Simulation summary

Within DD-r2SCAN, a Ti–N defect pair (Ti_Hf–N_i) in baddeleyite-type hafnia (net spin 1 μB at charge -2 and 0 μB at charge -3, in a metastable form at charge -2) (remark: one charge is never the lowest (negative U); the same atoms are lower as another defect; the host also self-traps holes; such values missed their lab check) is found to have a photon energy of vertical emission on hole capture at charge -3, if radiative of 1.47 eV and an E_abs for hole photoemission to the valence band from q = -2 (vertical) of 5.04 eV. Within DFT-HSE06, a N interstitial defect (N_i) in m-zirconium dioxide (net spin 1 μB at charge -2 and 0 μB at charge -3) (remark: one charge is never the lowest (negative U); the host also self-traps holes; such energies were too low in their lab check) is found to have a photon energy of vertical emission on hole capture at charge -3, if radiative of 1.15 eV and an E_abs for hole photoemission to the valence band from q = -2 (vertical) of 4.63 eV. Ge on Y's site in cubic Y2O3 in Ia-3 (on the Y site with 6 O neighbours at a mean 2.28 Å, net spin 0 μB at charge -1 and 1 μB at charge -2, in a metastable form at charge -1) was studied in DFT-r2SCAN (remark: the host also self-traps holes; such energies were too low in their lab check), where its photon energy of vertical emission on hole capture at charge -2, if radiative equals 2.70 eV. Ga on Si's site next to Ga on Si's site in diamond cubic Si in Fd-3m (net spin 0 μB at charge 0 and 1 μB at charge -1) was studied in HISS (remark: such values missed their lab check), where its classical (Franck-Condon) emission energy for radiative electron capture at charge 0 equals 0.30 eV, its vertical photoionisation energy for electron release from charge state -1 equals 1.03 eV, its photon energy of vertical emission on hole capture at charge -1, if radiative equals 0.39 eV and its E_abs for hole photoemission to the valence band from q = 0 (vertical) equals 1.12 eV. Ag on a lattice site (AgC) in diamond (carbon) (net spin 1 μB at charge +2 and 2 μB at charge +1) was studied in DFT-r2SCAN (remark: the spin is unsure; such energies were too low in their lab check), where its classical (Franck-Condon) emission energy for radiative electron capture at charge +2 equals 4.12 eV and its E_abs for hole photoemission to the valence band from q = +2 (vertical) equals 0.23 eV. Within DD-r2SCAN, Ag on Hf's site in HfZrO4 in Pc (net spin 1 μB at charge -2 and 0 μB at charge -3) (remark: such values missed their lab check) is found to have a classical (Franck-Condon) emission energy for radiative electron capture at charge -2 of 2.05 eV and a vertical photoionisation energy for electron release from charge state -3 of 4.24 eV. Within DFT-HSE06, a W interstitial defect (W_i) in alpha-aluminum oxide in R-3c (net spin 0 μB at charge +4 and 1 μB at charge +3) (remark: the same atoms are lower as another defect; one charge is never the lowest (negative U); the spin is unsure; it has rearranged away from the named sites; such energies were too low in their lab check) is found to have a classical (Franck-Condon) emission energy for radiative electron capture at charge +4 of 3.82 eV, a vertical photoionisation energy for electron release from charge state +3 of 6.15 eV, a photon energy of vertical emission on hole capture at charge +3, if radiative of 1.96 eV and an E_abs for hole photoemission to the valence band from q = +4 (vertical) of 4.30 eV. Within DFT-HSE06, a Ti–vacancy defect pair (TiSi–VSi) in 4H-silicon carbide (on the hexagonal site of Si and the quasi-cubic site of Si, net spin 3 μB at charge -1 and 2 μB at charge -2) (remark: the same atoms are lower as another defect; the spin is unsure; such energies were too low in their lab check) is found to have a classical (Franck-Condon) emission energy for radiative electron capture at charge -1 of 0.71 eV, a vertical photoionisation energy for electron release from charge state -2 of 1.34 eV, a photon energy of vertical emission on hole capture at charge -2, if radiative of 1.80 eV and an E_abs for hole photoemission to the valence band from q = -1 (vertical) of 2.43 eV.